Simulation summary

amorphous InGaZnO4 (a-InGaZnO4), O atom (bonded to 1 In and 2 Ga; to 1 In, 2 Ga and 1 Zn without the defect; 2.48 Å from the defect) at an O vacancy (charge +2; the missing O was bonded to 2 In, 1 Ga and 1 Zn; nearest metals Zn at 2.5 Å, In at 2.5 Å, Ga at 2.7 Å, In at 2.8 Å and Zn at 3.1 Å) by LAK on r2SCAN geometries (remark: such values missed their lab check; a learned potential made the glass) -> ¹⁷O quadrupolar coupling constant C_Q 5.83 MHz